DFT results

| crystal | space group | case | functional | remark | specific surface energy [J m-2] |
|---|---|---|---|---|---|
| tetragonal Ta2Co | I4/mcm | (101) facet, NM calculation | r2SCAN | - | 3.02 |
| Cu2SiSeS2 | Imm2 | (010) surface | r2SCAN | - | 0.38 |
| ThIr2Si2 | P4/nmm | (100) surface | r2SCAN | - | 1.81 |
| orthorhombic CaPtIn2 | Cmcm | (112) facet | r2SCAN+rVV10 | - | 1.09 |
| orthorhombic LaCuGa2 | Cmmm | (111) facet | r2SCAN | - | 1.11 |
| SrCuScTe3 | Pnma | (001) surface | r2SCAN | - | 0.45 |
| Ca2Cd5 | Ibam | (120) surface | r2SCAN | - | 0.63 |
| monoclinic Tl2CeSe3 | P2_1/m | (101) facet | r2SCAN+rVV10 | perhaps lowered by a distortion | 0.36 |